DFT results

gas-phase reaction Al(CH3CH(CH3)O)(CH3)2 + SiH3OH → Al(CH3CH(CH3)O)(OSiH3)(CH3) + CH4, second reactant: a molecular model of a lone silanol, in its smallest model; surface modeled: silica
functional: ωB97X-D3(BJ)
ΔS_rxn at 298 K and 1 bar: -44.0 J/(mol K)
ZPE contribution to the enthalpy of reaction: 3.8 kJ mol⁻¹

HBr on hydroxylated β-phase Ga₂O₃(010), 5.8 terminal and 5.8 bridging OH per nm², intact molecule, surface coverage 0.73 nm^-2
functional: r2SCAN+rVV10
remark: at best metastable, as a reacted form is lower in r2SCAN+rVV10
deformation energy of the substrate: 0.13 eV
E_def(adsorbate): 0.01 eV
adsorbate-slab interaction energy, excluding deformation energies: -0.54 eV
E_c^nl contribution to E_ads: -0.19 eV
ΔE_ZPE on adsorption: 0.05 eV
maximum harmonic frequency of the adsorbate: 2310 cm^-1

bare α-Al2O3(0001), C atom (bonded to H, 2 C and Zr) of intact adsorbed ZrCp(NMe2)3, coverage 0.73 per nm²
functional: r2SCAN ΔSCF on r2SCAN+rVV10 geometries
remark: its lab check passed, but had no case like this; partly dissociated, with a bond stretched by over 18%; at best metastable, as a reacted form is lower
C 1s binding energy (referenced to the vacuum level of the adsorbate-free surface, calibrated to one measured line): 289.35 eV

amorphous InGaZnO4 (cooled at 3 K/ps), metal with a share of the trapped electrons at an O vacancy (charge 0)
functional: HSE06 on r2SCAN geometries
remark: such values missed their lab check; a learned potential made the glass; some sites may ionize in a larger cell; some sites include a lasting rearrangement of the glass
absolute ⁶⁷Zn C_Q (mean of 11 sites where that metal is Zn): 16.9 MHz
minimum magnitude of the ⁶⁷Zn quadrupolar coupling constant C_Q over 11 sites where that atom is Zn: 11.0 MHz
maximum absolute nuclear quadrupole coupling constant C_Q of zinc-67 among 11 sites where that atom is zinc: 24.1 MHz
SD (1σ) of abs(C_Q) for ⁶⁷Zn over 11 Zn sites: 4.4 MHz

amidinate ligand loss from adsorbed Al(iPr-amd)(CH₃) to give Al(CH₃)* and iPr-amd* on the mixed Al–Ni termination of NiAl(110), iPr-amd: N,N'-diisopropylacetamidinate
functional: rev-vdW-DF2
remark: DFT didn't follow the whole path
Al-N separation at the saddle point for the dissociating bond: 3.63 Å
ν‡ (magnitude of the imaginary frequency, fixed slab): 31 cm^-1
q_Bader(ads) at the TS: -0.13 e
E_ZPE(TS) − E_ZPE(IS): -0.05 eV

exit-channel complex of the gas-phase Al(CH₃)₂Cl + AlI₃ → Al(CH₃)ClI + Al(CH₃)I₂ ligand exchange, spin singlet
functional: ωB97M-V//ωB97X-D3(BJ)
remark: not checked against measurements
enthalpy relative to the separated reactants at 298 K: -125.9 kJ mol⁻¹

oxygen vacancy (V_O) in amorphous gallium zinc oxide with Ga:Zn = 1:2, realization no. 5 of the 156-atom cell
functional: DD-PBE0 + transition-state theory with r2SCAN prefactors
remark: a learned potential made the glass; not checked against measurements
Arrhenius activation energy of the defect diffusivity (q = +2, 100–400 °C): 1.66 eV
log10 of the Arrhenius prefactor of the diffusivity in cm²/s for charge +2 between 100 and 400 °C: 0.5

NiCl2(10-14), reaction Ni* + 2 Cl* + Htfac(g) → Ni vacancy + NiCl(tfac)(g) + HCl(g) (tfac = trifluoroacetylacetonate) at a top Ni atom (originally bonded to 5 Cl), 1.44 nm² cell
functional: rev-vdW-DF2//r2SCAN+rVV10
remark: r2SCAN+rVV10 missed its lab check on which materials etch
energy change of the overall reaction per etched atom: 2.67 eV

clean (10-10) surface of ruthenium, reaction MoO2Cl2 → MoOCl2* + O*, 10 Pa gas pressure, 0.92 nm² cell
functional: transition-state theory on optB88-vdW//r2SCAN+rVV10
remark: r2SCAN+rVV10 missed its lab check on sticking probabilities; a higher saddle may lie on the way; its electronic state is in doubt; r2SCAN+rVV10's magnetism here may be an artefact; the product can fall back, so it assumes a further step that takes 1 s; with estimated vibrations
lg(r_net / s⁻¹) per site, competing pathways excluded, T = 150 °C: -5.7
lg(r_net / s⁻¹) per site, competing pathways excluded, T = 250 °C: -4.6
lg(r_net / s⁻¹) per site, competing pathways excluded, T = 350 °C: -3.8
lg(r_net / s⁻¹) per site, competing pathways excluded, T = 450 °C: -3.2

H-passivated Si(100)-2×1 with each dimer atom bonded to one H, reaction Mo(PhEt)2 → Mo(PhEt)* + PhEt (with further changes of bonds; Mo(PhEt)2 = bis(ethylbenzene)molybdenum), 10 Pa gas pressure, 1.18 nm² cell
functional: transition-state theory on optB88-vdW//r2SCAN+rVV10
remark: r2SCAN+rVV10 missed its lab check on sticking probabilities; a lower path may exist; a structure isn't fully relaxed; an electron probably moves on adsorption; crowded by its periodic images; from a constrained structure, not a true saddle; other bonds change too; with estimated vibrations
lg(r_net / s⁻¹) per site, competing pathways excluded, T = 150 °C: -12.6
lg(r_net / s⁻¹) per site, competing pathways excluded, T = 250 °C: -10.5
lg(r_net / s⁻¹) per site, competing pathways excluded, T = 350 °C: -9.0
lg(r_net / s⁻¹) per site, competing pathways excluded, T = 450 °C: -8.0

gas-phase oxygen transfer Ir(acac)(CO)2 + N2O → IrO(acac)(CO)2 + N2, acac: acetylacetonate
functional: transition-state theory with Eckart tunneling on PBE0-D3(BJ)//ωB97X-D3(BJ)
remark: the same calculation in ωB97M-V missed its lab check on rates
log10(k_∞/cm³ molecule⁻¹ s⁻¹) at 100 °C: -39.3
log10(k_∞/cm³ molecule⁻¹ s⁻¹) at 200 °C: -33.7
log10(k_∞/cm³ molecule⁻¹ s⁻¹) at 300 °C: -30.0
log10(k_∞/cm³ molecule⁻¹ s⁻¹) at 400 °C: -27.4

monoclinic (P21/c) HfO2 with Mg on 6.25% of the cation sites and compensating vacancies on 3.12% of the O sites, stress-free, one quasi-random Hf30Mg2O62 cell
functional: HSE06 on r2SCAN+rVV10 geometries
remark: not checked against measurements
ΔE_HOMO relative to the polar Pca2_1 phase, aligned at the anions: -0.02 eV
E_CBM − E_CBM(polar Pca21 phase), aligned at the anions: -0.13 eV

formation of Mo(N(CH₃)₂)Cl₃ and Al(N(CH₃)₂)2Cl from MoCl₄ and Al(N(CH₃)₂)3 via gas-phase ligand exchange
functional: PW6B95-D3(BJ)//ωB97X-D3(BJ)
remark: not checked against measurements
reaction enthalpy ΔH_r (298 K): -67.6 kJ mol⁻¹

monoclinic zirconium(IV) oxide, C_O-C_O pair, q = +2, 3-fold coordinated O site, host O–Zr bond lengths 2.05–2.16 Å
functional: DFT-r2SCAN
remark: such values missed their lab check, which had only other elements
defect-induced change in the 3d binding energy of one zirconium atom 2.3 Å from the center of the defect (initial-state model, relative to the perfect crystal): 0.45 eV
initial-state Zr 3d core-level binding-energy shift relative to the perfect crystal, averaged over 2 atoms 2.9 Å from the defect center: 0.39 eV
initial-state Zr 3d BE shift vs. pristine bulk (one atom at 3.0 Å from the defect center, lower-valued of 2 distinct environments there): 0.42 eV
initial-state Zr 3d core-level shift (CLS, binding-energy scale) from pristine bulk for one atom in the shell 3.0 Å from the defect center, higher in value of the shell's 2 site classes: 0.62 eV
defect-induced change in the 3d binding energy of one zirconium atom 3.3 Å from the center of the defect (initial-state model, relative to the perfect crystal): 0.56 eV

Rh(CH₂CHCH₂)(CH₂CHCH)* decomposition to Rh(CH₂CHCH₂)* + CH₂CHCH* on an Si-terminated MnP-type RhSi(011) slab with axes labelled so that b < a < c
functional: rev-vdW-DF2
remark: this method missed its lab check; the saddle has no imaginary mode on a rigid slab; the barrier may be too low, as DFT didn't follow the whole path
E_a from the adsorbed reactant: 0.55 eV

anatase TiO2 with 4 Ta for Ti and 1 Ti vacancy in 12 formula units, lowest arrangement found, stress-free, space group P1, the ideal anatase cell's axes a ≤ b
functional: r2SCAN+rVV10
remark: not checked against measurements
lattice parameter a: 3.836 Å
lattice constant b: 3.853 Å
c-axis length: 9.504 Å
volume per formula unit: 35.12 Å3
max. cell-angle deviation from 90°: 0.2 deg

the reaction CH3NH* → CH3N* + H* on Ru/Si-terminated CsCl-type RuSi(110)
functional: harmonic transition-state theory on r2SCAN+rVV10//rev-vdW-DF2
remark: the same calculation in rev-vdW-DF2 missed its lab check on barriers
log10 k_fwd (s⁻¹) at 200 °C: 4.9
log10 k_fwd (s⁻¹) at 300 °C: 6.3
log10 k_fwd (s⁻¹) at 400 °C: 7.3
base-10 logarithm of the per-site reverse rate constant in s⁻¹ at 300 °C and unit coverages: 3.0

amorphous ternary oxide containing indium and zinc in a mole ratio of 2 to 1, O atom (bonded to 3 In and 1 Zn; 3.58 Å from the defect) at an O vacancy holding one H (charge +1; as H on metal; the missing O was bonded to 3 In; nearest metals In at 1.8 Å, In at 2.1 Å, In at 3.5 Å, In at 3.6 Å and In at 3.6 Å)
functional: HSE06 on r2SCAN geometries
remark: such values missed their lab check; a learned potential made the glass; includes a lasting rearrangement of the glass
C_Q(¹⁷O): 5.17 MHz

thermal ALD of Al3Sc on Al/Sc-terminated Al3Sc(111) from ScCp2Cl, then AlH3(N(CH3)3), doses: 10 Pa for 2 s then 100 Pa for 10 s, with 5 s purges
functional: a mean-field microkinetic model on rev-vdW-DF2 (worse than guessing on published processes)
remark: this model missed its lab check; the model has no sink for the precursor's carbon, so any that stays limits growth; some by-products' volatility is assumed; saturation is unsure, as dense layers rebuild the surface; the cycles deposit an excess of the co-reactant's metal, off the film's composition, with solid AlN favoured; the co-reactant alone keeps depositing its own metal
net Al GPC at 400 °C: 76000 atoms/nm²
net Sc GPC at 400 °C: 0.46 atoms/nm²

substitutional Ru at the Co site 3.8 Å below the Co/Si-terminated CoSi₂(110) surface
functional: rev-vdW-DF2
remark: this method missed its lab check on pure metals
E_sub (Ru from Ru(s), Co to FM Co(s)): 0.86 eV

α-cristobalite SiO₂(101) with single silanols (one OH per surface Si) at 4.9 per nm², reaction O-H* + B2H6 → O-B2H5* + H2 (first ligand exchange), 1.63 nm² slab cell
functional: rev-vdW-DF2//r2SCAN+rVV10
remark: not checked against measurements; other bonds change too
net reaction energy including product desorption, from separated reactants to separated products: -0.01 eV
reaction energy to the adsorbed product state, referenced to the separated reactants, before desorption: -0.03 eV
energy needed to release the adsorbed product into the gas phase: 0.02 eV

bare, unpassivated (100) TiN, C atom (bonded to 2 H, O and C) of intact adsorbed EtOH, at a coverage of 0.86/nm²
functional: r2SCAN on r2SCAN+rVV10 geometries
remark: the hole is probably overscreened in this small cell
C Bader charge (core-hole state, incl. hole charge): -0.63 e
extra electrons in the adsorbate's Bader volumes with the core hole relative to the ground state (overestimate of charge transfer): 0.59

Ta(CH3O)4 adsorbed on Si-terminated TaSi2(10-12)
functional: rev-vdW-DF2
minimum Ta(ads)-Ta(surf) bond distance: 2.88 Å
shortest adsorbate-to-substrate Ta–Si bond distance: 2.98 Å
shortest adsorbate-to-substrate O–Si bond distance: 1.74 Å
r_max(Ta–O), adsorbate-internal bonds: 2.27 Å
r_max(C–O), adsorbate-internal bonds: 1.44 Å

a shorted capacitor of tetragonal (P4mm) PbTiO3 (001) between Pt(001) electrodes, 17 cation planes thick, ending in PbO, fcc Pt strained to fit the film, abrupt single-domain model, with La in place of all the outermost cations at its top interface, polarized away from the top interface
functional: RPBE on r2SCAN+rVV10 geometries
remark: the same calculation in HSE06 missed its lab check; a band edge is near the Fermi level in r2SCAN+rVV10, so carriers may spill into the film
electron Schottky barrier height with polarization pointing away from the interface: 1.58 eV
electron barrier Φ_e at the interface with positive bound polarization charge: 0.79 eV
hole barrier Φ_h at the interface with negative bound polarization charge: 0.18 eV
hole Schottky barrier height with polarization pointing toward the interface: 0.97 eV

w-AlN:La with La at 33.3% of cation sites, (0001) thin film under +2% biaxial strain, one quasirandom Al₃₂La₁₆N₄₈ supercell
functional: r2SCAN+rVV10
remark: not checked against measurements
lattice parameter a: 3.445 Å
unit-cell parameter c: 5.310 Å

C adlayer on the W(110) surface, simulation cell of 1.14 nm² in the surface plane
functional: r2SCAN+rVV10//rev-vdW-DF2
remark: the surface itself rearranges
E_f per adsorbate at 7.0 nm⁻² (average, referenced to CH₄(g) and H₂(g)): 0.88 eV
E_f per adsorbate at 10.5 nm⁻² (average, referenced to CH₄(g) and H₂(g)): 1.10 eV
E_f per adsorbate at 12.3 nm⁻² (average, referenced to CH₄(g) and H₂(g)): 1.24 eV
E_f per adsorbate at 13.2 nm⁻² (average, referenced to CH₄(g) and H₂(g)): 1.28 eV

amorphous In-Ga-Zn-O (In:Ga:Zn = 3:1:2), O atom (neighbours Ga at 1.86 Å (which has 5 O), Zn at 1.96 Å (4 O), In at 2.08 Å (6 O); 2.16 Å from the defect) at an O vacancy (charge +2; the missing O was bonded to 2 In and 1 Ga; nearest metals In at 2.2 Å, In at 2.5 Å, Ga at 3.0 Å, Ga at 3.1 Å and In at 3.3 Å)
functional: LAK on r2SCAN geometries
remark: such values missed their lab check; a learned potential made the glass; includes a lasting rearrangement of the glass
C_Q(¹⁷O): 3.31 MHz
asymmetry parameter η of the electric field gradient tensor: 0.55

the gas-phase dissociative ionization e⁻ + mmp → Me2CO + CH2OMe⁺ + 2 e⁻, parent molecule: 1-methoxy-2-methyl-2-propoxyl radical
functional: B2GP-PLYP-D3(BJ)//ωB97X-D3(BJ)
remark: not checked against measurements
reaction threshold energy from thermochemistry at 0 K: 6.79 eV

substitutional Si atom in the top layer of Ti(0001)
functional: r2SCAN+rVV10 on rescaled rev-vdW-DF2 geometries
remark: the same calculation in rev-vdW-DF2 missed its lab check on pure metals; magnetic, but relaxed without spin
ΔE_sub (Si from Si(s), Ti to Ti(s)): -2.28 eV
seg. energy (ref. like site at depth 4.5 Å, negative favors this site): -0.49 eV

an O vacancy near the interface of SiO2 on Si(001) (model 2), 0.2 Å into the amorphous SiO2 from interface 1, at a site bonded to 2 Si
functional: DFT-HSE06
remark: one site in one model; one charge is only metastable; this method missed its lab check; includes rebonding
vertical charge transition level above the Si VBM (charge +1 → 0): 0.92 eV
lattice relaxation energy following the vertical +1 → 0 transition: 2.93 eV
mass-weighted displacement ΔQ between charge states +1 and 0: 13.8 amu^½ Å

isolated neutral B–Hg atom pair, lowest-energy state found, classical scattering from the repulsive branch, as a function of c.m. collision energy
functional: scalar-relativistic PBE0
remark: not checked against measurements
σ_m at 100 eV: 2.73 Å²
σ_m at 300 eV: 1.60 Å²
σ_m at 1000 eV: 0.773 Å²
σ_m at 3000 eV: 0.349 Å²

gas-phase reaction In(OiPr) → In + OiPr
functional: CCSD(T)//PBE0-D3(BJ)
remark: not checked against measurements; spin-orbit coupling is treated only roughly
BDE at 298 K: 344.6 kJ mol⁻¹